First-principles data

crystal & space group & system & functional & result \\
\hline
BeHgZn3Te5 & Imm2 & (100) surface, 8.5 Å film & GGA-PBEsol & ionization energy 4.95 eV \\
Rh$_{2}$FeS$_{4}$ & I4$_{1}$/amd & neutral rhodium vacancy, periodic cell with 28 atoms & mBEEF & density of states within about 0.4 eV of the Fermi level 0.582 states/eV per atom \\
Nb$_{2}$TaCN$_{2}$ & P3m1 & neutral niobium vacancy (site 1 of 4), periodic cell with 48 atoms & r2SCAN meta-GGA & density of states within about 0.4 eV of the Fermi level 0.300 states/eV per atom \\
Al$_{3}$P$_{2}$As & P-4m2 & neutral aluminum vacancy (site 4 of 4), 48-atom cell, chemical potentials of the pure elements & r2SCAN meta-GGA & formation energy 4.45 eV \\